CsRbNaF3 [P21/m] was studied in r²SCAN + spin-orbit coupling, where its energy separation of the spin-split valence bands equals 0.00 meV, its k-linear spin-splitting coefficient of the valence band equals 0.00 eV Å, its SOC-induced conduction-band spin splitting equals 0.00 meV and its linear spin-splitting coefficient of the conduction band equals 0.00 eV Å.

Cs<sub>4</sub>Ni<sub>3</sub>F<sub>10</sub> [Cmce] was studied in r²SCAN+U, where its average volume of cesium atoms by Bader partitioning equals 33.4 Å³, its average volume of nickel atoms by Bader partitioning equals 8.8 Å³ and its average volume of fluorine atoms by Bader partitioning equals 14.4 Å³.